Calculated properties

r2SCAN+rVV10 run on Zn2Sn2As3P [C2], at 600 K finished: median mean free path (MFP) of heat-conducting phonons = 150 nm, median vg of heat-carrying phonons = 2.5 km s⁻¹, κ-weighted median phonon relaxation time = 59 ps
r²SCAN run on cubic Ir3Ge7 [Im-3m], at 300 K finished: median mean free path (MFP) of heat-conducting phonons = 61 nm, median vg of heat-carrying phonons = 2.8 km s⁻¹, κ-weighted median phonon relaxation time = 16 ps
r²SCAN run on triclinic CaRuO4 [P-1], at 600 K finished: median mean free path (MFP) of heat-conducting phonons = 5.1 nm, median vg of heat-carrying phonons = 2.7 km s⁻¹, κ-weighted median phonon relaxation time = 1.7 ps
r2SCAN+rVV10 run on trigonal Ni3P2Se8 [P-3m1], at 600 K finished: median mean free path (MFP) of heat-conducting phonons = 14 nm, median vg of heat-carrying phonons = 1.6 km s⁻¹, κ-weighted median phonon relaxation time = 8.5 ps
r2SCAN+rVV10 run on monoclinic TaOBr2Cl [C2/m], at 300 K finished: median mean free path (MFP) of heat-conducting phonons = 8.3 nm, median vg of heat-carrying phonons = 4.0 km s⁻¹, κ-weighted median phonon relaxation time = 3.2 ps
r²SCAN run on cubic CuGa5O8 [F-43m], at 600 K finished: median mean free path (MFP) of heat-conducting phonons = 5.5 nm, median vg of heat-carrying phonons = 3.0 km s⁻¹, κ-weighted median phonon relaxation time = 1.8 ps
r2SCAN+U run on monoclinic NiFe2(PO4)2 [P2_1/c], at 600 K finished: median mean free path (MFP) of heat-conducting phonons = 15 nm, median vg of heat-carrying phonons = 3.1 km s⁻¹, κ-weighted median phonon relaxation time = 4.2 ps
r2SCAN+U run on Ba2CrTaO6 [Fm-3m], at 300 K finished: median mean free path (MFP) of heat-conducting phonons = 61 nm, median vg of heat-carrying phonons = 3.1 km s⁻¹, κ-weighted median phonon relaxation time = 19 ps
r²SCAN run on monoclinic Y2Ti4O11 [C2/c], at 600 K finished: median mean free path (MFP) of heat-conducting phonons = 3.6 nm, median vg of heat-carrying phonons = 3.0 km s⁻¹, κ-weighted median phonon relaxation time = 1.2 ps
r2SCAN+U run on monoclinic Sr2Mn3O8 [C2/m], at 300 K finished: median mean free path (MFP) of heat-conducting phonons = 68 nm, median vg of heat-carrying phonons = 3.4 km s⁻¹, κ-weighted median phonon relaxation time = 16 ps
r²SCAN run on rhombohedral RbIn(SeO4)2 [R-3], at 300 K finished: median mean free path (MFP) of heat-conducting phonons = 6.2 nm, median vg of heat-carrying phonons = 1.9 km s⁻¹, κ-weighted median phonon relaxation time = 3.1 ps
r2SCAN+rVV10 run on monoclinic AgCdInSe3 [Cm], at 300 K finished: median mean free path (MFP) of heat-conducting phonons = 5.9 nm, median vg of heat-carrying phonons = 1.4 km s⁻¹, κ-weighted median phonon relaxation time = 5.3 ps